Calculated properties

low-density amorphous InGaZnO₄ (5.24 g/cm³), O atom (bonded to 3 Ga at 1.83 to 1.95 Å), quenched, defect-free, sample ID 1 | LAK on r2SCAN geometries (remark: such values missed their lab check; a learned potential made the glass) | C_Q(¹⁷O) 3.98 MHz